First-principles data

C₁₀H₁₀Au₂Cl₂N₂S₂ (P1̄)
functional: rVV10
volume: 13.3 Å³/atom

Pd₂CoNiGe₂ (P4̄m2)
functional: MACE-MPA-0 (machine-learned potential)
remark: without LO-TO splitting
highest zone-center phonon: 277 cm-1

In₂TeSe (P6₃mc)
functional: HSE06+D3
lattice constant a: 4.176 Å
lattice constant c: 17.66 Å
density: 5.430 g/cm³
mean distance to the nearest neighbour: 2.739 Å

Co₂PtNi (Amm2), biaxially strained by -3% in the (100) plane
functional: PBEsol+DMFT
largest lasting moment of a d shell in the paramagnet: 0.968 μB
largest instantaneous moment of a d shell: 1.667 μB
mass enhancement of the quasiparticles: 2.201